{"formula": "Nb6PdPt", "sg": "#200", "xc": "HSE", "remark": "doubtful: it includes the strain energy of another functional's geometry", "energy of mixing from Nb3Pt and Nb3Pd in the Pm-3n structure [meV/atom]": -2.503}